Calculated properties

DFT (r2SCAN) run on CoMn₃Si (space group P2₁3) (remark: the magnetic order is undecided) finished: magnetic moment per atom = 0.7 μB per atom
PBE0 run on Zr₂Lu₂O₇ (space group C2/m) finished: magnetic moment per atom = 0.0 μB per atom
hybrid DFT (HSE06) run on ScNaCl₄ (space group Pbcn) finished: magnetic moment per atom = 0.0 μB per atom
hybrid DFT (HSE06) run on Mo₅CaO₈ (space group P2₁/c) finished: magnetic moment per atom = 0.0 μB per atom